compound, symmetry, method, range-separation parameter μ [Å⁻¹]
BiICl₂, "P1̄, No. 2", a fit to the RPA's screening (on r2SCAN's bands), 1.14
NaSbAsF7, P1, a fit to the RPA's screening (on r2SCAN's bands), 1.30
LiPbCl₃, "R3c, No. 161", a fit to the RPA's screening (on r2SCAN's bands), 1.23
MgAl₂Se₄, "R3̄m, No. 166", a fit to the RPA's screening (on r2SCAN's bands), 1.19
defect chalcopyrite zinc thiogallate, "I4̄, No. 82", a fit to the RPA's screening (on r2SCAN's bands), 1.29
ordered Sr₀.₅Ca₀.₅O, "R3̄m, No. 166", a fit to the RPA's screening (on r2SCAN's bands), 1.42
K2ZnO2, Ibam, a fit to the RPA's screening (on r2SCAN's bands), 1.35
Ga4AlAs5, Cmc21, a fit to the RPA's screening (on r2SCAN's bands), 1.19